TASK gives an O vacancy near the interface of amorphous HfO2 on amorphous InGaZn4O7 (5.4 Å into the amorphous HfO2 from interface 1) (remark: one site in one model; shallow levels aren't counted; the defect moves or rebonds away from this site; a lower structure may be missing) a Fermi-level-independent charge state in the band gap of amorphous InGaZn₄O₇ of 2 e.

HSE predicts that extra H atom at an interstitial site near the amorphous Al₂O₃/amorphous InGaZn₄O₇ interface (3.9 Å into the amorphous InGaZn4O7 from interface 2, bonded to 1 O at charge +1, bonded to 1 In + 1 Zn at charge -1) (remark: one site in one model; shallow levels aren't counted; includes a wider rearrangement of the stack; its depth differs with its charge) has a Fermi-level-independent charge state in the band gap of amorphous InGaZn₄O₇ of 1 e.